Calculated properties

- CdI2-type rhodium ditelluride, ISPIN = 1: r2SCAN+rVV10 mass density 8.26 g/cm³, cohesive energy 4.05 eV per atom, total density of states (TDOS) at EF 0.53 per eV per atom; vs observed: RhTe2 (P-3m1): density = 8.26 g/cm³ (X-ray density)
- trigonal SnSb2Te3 (P-3m1), (0001)-oriented surface: r2SCAN+rVV10 surface energy per unit area 0.2 J/m²
- cubic Fe3Pd (Fm-3m), (311)-oriented surface: r²SCAN surface energy per unit area 2.2 J/m²
- hexagonal Zn2Sn3O8 (P6_3mc): HSE formation energy from the elements -1.6 eV per atom